Simulation summary

We ran DFT-LDA on the P_O defect in pyrite-type iridium dioxide (1 of 16 replaced) (remark: doubtful: it includes the strain energy of another functional's geometry) and found that its ΔE_sub is 2.35 eV.
When the Tl_Ga defect in Mg₆ZnGa [I4/mmm] (1 of 5 replaced) is calculated with HSE, the ΔE_sub is 0.32 eV.
When the Sn_Zn defect in Sc₃Cu₂Zn [P4/mmm] (1 of 4 replaced) is calculated with vdW-DF-cx (remark: doubtful: it includes the strain energy of another functional's geometry), the ΔE_sub is -0.74 eV.
We ran PET-OMAD-S (machine-learned potential) on the Ga_Ge defect in SrPdAgGe₂ [I4̄m2] (1 of 10 replaced) and found that its ΔE_sub is 0.07 eV.
We ran r²SCAN on the S_O defect (next to 1 Ge) in melilite-type Ba₂MgGe₂O₇ (1 of 14 replaced) and found that its ΔE_sub is 2.43 eV.
We ran BEEF-vdW on Ta substituting for Hf in Ba3Hf2ZrO9 [P-3m1] (1 in 6) (remark: doubtful: it includes the strain energy of another functional's geometry) and found that its ΔE_sub is 2.96 eV.
We ran GGA-PBEsol on the Sn_Bi defect in Sr₂LuBiO₆ [R3̄] (1 of 4 replaced) (remark: doubtful) and found that its ΔE_sub is -0.86 eV.
When the Cu_Pt defect in PtZn₃ [Pm3̄m] (1 of 8 replaced) is calculated with GGA-PBEsol (remark: doubtful), the ΔE_sub is 1.30 eV.
We ran HSE on the Al_Si defect in TiTa₂Si₂ [P4/mbm] (1 of 12 replaced) and found that its ΔE_sub is 0.95 eV.
When the Sb_Hf defect (site 2 of 2) in Hf₂TaSnS₈ [P3m1] (1 of 8 replaced) is calculated with MS0 (remark: doubtful: it includes the strain energy of another functional's geometry), the ΔE_sub is 4.93 eV.
We ran SevenNet-l3i5+D3(BJ) (machine-learned potential) on the I_Se defect (site 2 of 5) in Sn₄S₃Se₅ [P3m1] (1 of 15 replaced) and found that its ΔE_sub is -0.42 eV.
We ran r²SCAN on the Y_Pd defect in CsCl-type PdIn (1 of 16 replaced) and found that its ΔE_sub is 1.06 eV.
When the Zr_Hf defect in HfFe₄Al [F4̄3m] (1 of 4 replaced) is calculated with HSE (remark: doubtful: it includes the strain energy of another functional's geometry), the ΔE_sub is -0.14 eV.
We ran r²SCAN on the Sb_Sn defect in Na₂ZnSn₂S₆ [Fdd2] (1 of 8 replaced) (remark: doubtful: the cell, or its vacuum, may be too small for this result) and found that its ΔE_sub is 1.53 eV.
We ran GGA-PBEsol on the Cl_S defect in Mg₂Cd₂STe₃ [Pm] (1 of 4 replaced) and found that its ΔE_sub is 0.79 eV.
We ran HSE on the Bi_Ti defect in GdFeO3-type lanthanum titanium trioxide (1 of 8 replaced) (remark: doubtful: it includes the strain energy of another functional's geometry) and found that its ΔE_sub is 6.98 eV.
When the Sc_Zr defect in BZO (BaZrO₃) [Imma] (1 of 8 replaced) is calculated with OFR2 (remark: doubtful: it includes the strain energy of another functional's geometry), the ΔE_sub is 2.49 eV.
When the Cu_Fe defect in ScFe₄Ga [F4̄3m] (1 of 16 replaced) is calculated with r²SCAN, the ΔE_sub is -0.08 eV.
We ran r²SCAN on I substituting for Br (site 2 of 2) in CaH2PbO2Br2 [Cm] (1 in 8) and found that its ΔE_sub is 0.65 eV.
When Bi substituting for Nb (site 1 of 3) in Nb3V2CN4 [P3m1] (1 in 12) is calculated with GGA-PBEsol, the ΔE_sub is 7.10 eV.
When Ni substituting for Co (6-fold site) in Co2Al5 [P63/mmc] (1 in 8) is calculated with PET-OMat-S (machine-learned potential), the ΔE_sub is -0.06 eV.
We ran GGA-PBEsol on the Sn_Ga defect in 2H-copper gallium oxide [P6₃/mmc] (1 of 8 replaced) and found that its ΔE_sub is 2.42 eV.
When the Hf_Ti defect in Ti₆Al₂N [Fm3̄m] (1 of 24 replaced) is calculated with TM, the ΔE_sub is 0.22 eV.
We ran HSE on the I_Cl defect (site 2 of 3) in beta-Y₂NCl₃ (1 of 18 replaced) (remark: doubtful: it includes the strain energy of another functional's geometry) and found that its ΔE_sub is 1.23 eV.